Computed values

Crystal & Case & Functional & Minimum Si-C bond length [Å] & Longest Si–C bond length [Å] & Minimum C-H bond length [Å] & Longest C–H bond length [Å] \\
\hline
gaseous CH2SiMe3⁻ & singlet, anion of: trimethylsilylmethyl radical & ωB97X-D3(BJ) & 1.773 & 1.929 & 1.101 & 1.107 \\